Simulation summary

crystal & case & functional & remark & result \\
\hline
(2×1)-reconstructed Si(100) surface with one H per dimer atom, of which 3.4 per nm² are then replaced with I & recoil ejection of SiI from the surface, kick along the outward normal to the group SiI as a whole, which has 3 Si-Si bonds to the surface and whose Si lies 2.27 Å below the highest atom, 1.18 nm² cell at 0 K, one trajectory after a recoil of 31.27 eV & r²SCAN molecular dynamics & - & gain in potential energy (at 8.52 fs) 0.93 eV; gain in potential energy (at 17.23 fs) 2.69 eV; gain in potential energy (at 26.04 fs) 4.38 eV; gain in potential energy (at 34.98 fs) 5.48 eV; gain in potential energy (at 44.04 fs) 6.36 eV; gain in potential energy (at 53.25 fs) 7.08 eV \\
bare Cu(111) slab & one impact of a neutral 50 eV Ar atom, incident at 30° from the normal, on a line that passes 0.44 Å from Cu at the top and 1.77 Å from Cu at the top, slab at 0 K, depths below the host's highest atom, negative above it & r²SCAN molecular dynamics & one trajectory, not a mean & gain in potential energy (at 130.2 fs) 19.76 eV; gain in potential energy (at 213.9 fs) 13.22 eV \\
Si$_{0.5}$Ge$_{0.5}$(100) (2×1), H-capped on every dimer atom, with 0.8 nm⁻² of the H exchanged for Cl & recoil ejection of Cl from the surface, kick along the outward normal to the Cl atom, which has 1 Cl-Si bond to the surface and is outermost, 1.22 nm² cell at 0 K, one trajectory after a recoil of 4.978 eV & r²SCAN molecular dynamics & - & gain in potential energy (at 10.2 fs) 0.87 eV; gain in potential energy (at 22.52 fs) 2.00 eV; gain in potential energy (at 35.72 fs) 2.87 eV; gain in potential energy (at 53.32 fs) 3.66 eV; gain in potential energy (at 77.52 fs) 3.88 eV \\
Cl-covered W(110) (7.1 Cl nm⁻², added to the bare surface) & one impact of a neutral 25 eV Ar atom, incident along the normal, on a line that passes 1.48 Å from Cl 1.9 Å above the top and 0.57 Å from W at the top, slab at 0 K, depths below the host's highest atom, negative above it & r²SCAN molecular dynamics & one trajectory, not a mean & gain in potential energy (at 44 fs) 12.19 eV; gain in potential energy (at 70.7 fs) 7.62 eV; gain in potential energy (at 95.7 fs) 9.16 eV; gain in potential energy (at 119.5 fs) 10.49 eV; gain in potential energy (at 143.2 fs) 11.85 eV; gain in potential energy (at 186 fs) 9.66 eV \\